Calculated properties

When a defect pair of a vacancy on the Si sublattice and N on the C site (VSi–NC) in 3C-SiC (space group F-43m, No. 216) (3C polytype, charge 0, spin 3/2, about C3v symmetry, nucleus: Si with 4 C at 1.84 to 1.90 Å, 1.84 Å from the atom with the most spin, mean of 6 alike) is calculated with r2SCAN on HSE06 geometries (remark: a state with opposed spins is lower; not HSE06's ground state; the isotropic part lacks core polarization), the Fermi-contact hyperfine coupling a for silicon-29 is 11.0 MHz and the axial component b of the ²⁹Si hyperfine tensor (A∥ = a + 2b) is 0.16 MHz.
When a defect pair of a Cr interstitial and a Ge substitutional (Cr_{i}–Ge_{Si}) in Si-I (charge +1, spin 5/2, about C2v symmetry, nucleus: Si with 4 Si at 2.35 to 2.42 Å and 1 Cr at 2.74 Å, 2.74 Å from the atom with the most spin) is calculated with DD-PBE0 on HSE06 geometries (remark: the isotropic part lacks core polarization), the Fermi-contact hyperfine coupling a for silicon-29 is 1.94 MHz and the axial component b of the ²⁹Si hyperfine tensor (A∥ = a + 2b) is -1.59 MHz.
When a defect pair of a H interstitial and Ti on the Si site (H_{i}–Ti_{Si}) in beta-Si3N4 (charge 0, spin 1/2, about Cs symmetry, nucleus: Si with 4 N at 1.67 to 1.78 Å, 2.81 Å from the atom with the most spin) is calculated with DD-PBE0 on HSE06 geometries (remark: the isotropic part lacks core polarization), the Fermi-contact hyperfine coupling a for silicon-29 is -37.0 MHz and the axial component b of the ²⁹Si hyperfine tensor (A∥ = a + 2b) is -1.13 MHz.
We ran PBEsol on HSE06 geometries on interstitial N in α-quartz SiO2 (space group P3221) (charge 0, spin 1/2, about C1 symmetry, nucleus: Si with 3 O at 1.60 to 1.61 Å and 1 N at 1.74 Å, 2.41 Å from the atom with the most spin) (remark: the isotropic part lacks core polarization) and found that its Fermi-contact hyperfine coupling a for silicon-29 is 15.5 MHz and its axial component b of the ²⁹Si hyperfine tensor (A∥ = a + 2b) is 1.08 MHz.
When a C interstitial (C_{i}) in zinc-blende SiGe (an ordered alloy, charge +1, spin 1/2, about C2v symmetry, nucleus: Si with 4 Ge at 2.38 to 2.40 Å, 6.94 Å from the atom with the most spin, mean of 4 alike) is calculated with HSE06 (remark: sensitive to the k-mesh; the isotropic part lacks core polarization), the Fermi-contact hyperfine coupling a for silicon-29 is -3.87 MHz and the axial component b of the ²⁹Si hyperfine tensor (A∥ = a + 2b) is -0.17 MHz.
When Fe on the Si site (FeSi) in sinoite (Si2N2O) (charge 0, spin 2, about C1 symmetry, nucleus: Si with 1 O at 1.61 Å and 3 N at 1.72 to 1.73 Å, 3.01 Å from the atom with the most spin) is calculated with PBEsol on HSE06 geometries (remark: the isotropic part lacks core polarization), the Fermi-contact hyperfine coupling a for silicon-29 is -7.46 MHz and the axial component b of the ²⁹Si hyperfine tensor (A∥ = a + 2b) is -0.86 MHz.